Within r2SCAN+rVV10, the reaction Ru(acac)2(CO)2 → Ru(acac)2(CO)* + CO (Ru(acac)2(CO)2 = bis(acetylacetonato)dicarbonylruthenium) at a full inhibitor layer of acetic acid (bound by AcOH + OH* → C2H3O2* + H2O; 3.4 per nm²), less one molecule per cell, on amorphous SiO2 surface with an OH density of 4.1 nm⁻² (1.45 nm² periodic slab model) (remark: one patch of a glass that a learned potential made; the slab has a lower form) is found to have a transition-state Ru–O distance (reacting atoms) of 3.02 Å and a transition-state Ru–C distance (reacting atoms) of 3.00 Å.